Simulation summary

According to r²SCAN, Zn3Pd2La2 [C2/m, no. 12] has an Im ε_inter at ħω = 3 eV of 8.9 and an Im ε_inter at ħω = 5 eV of 6.3.